formula & case & method & remark & mean Ti polar displacement along the a axis [angstrom] & mean Ti polar displacement ⟨u_b⟩ [angstrom] & average polar displacement of Ti along c [angstrom] \\
\hline
La/V co-substituted rutile TiO₂ (1 La and 1 V per 16 f.u., each replacing one Ti) & lowest in energy of the arrangements tried, relaxed to σ_ij = 0, P1 space group, indexed on the ideal rutile cell with a ≤ b & PBEsol & not checked against measurements; the rutile cell is partly reconstructed; the rutile cell can't hold a distortion that may lower it; undoped rutile TiO2 comes out much too soft; includes local shifts around the defects & 0.036 & 0.026 & 0.027 \\
rutile TiO2 with 1 Be for Ti and 1 W for Ti in 16 formula units & lowest arrangement found, stress-free, space group P1, the ideal rutile cell's axes a ≤ b & r2SCAN+rVV10 & not checked against measurements; the rutile cell is partly reconstructed; the rutile cell can't hold a distortion that may lower it; undoped rutile TiO2 comes out much too soft; includes local shifts around the defects & 0.016 & 0.019 & 0.004 \\
perovskite CaTiO₃:(La,K) with 1 La and 1 K on the Ca sublattice, 8 formula units & lowest arrangement found, stress-free, space group R3, pseudocubic axes a ≤ b ≤ c & r2SCAN+rVV10 & not checked against measurements; the perovskite cell's tilts and polarity may come from its cation order; includes local shifts around the defects & 0.077 & 0.077 & 0.077 \\
rutile TiO₂ with 4 P_Ti + 1 V_Ti per 16 f.u. & lowest in energy of the arrangements tried, relaxed to σ_ij = 0, P1 space group, indexed on the ideal rutile cell with a ≤ b & LDA & not checked against measurements; the rutile cell can't hold a distortion that may lower it; undoped rutile TiO2 comes out much too soft; includes local shifts around the defects & 0.026 & 0.004 & 0.025 \\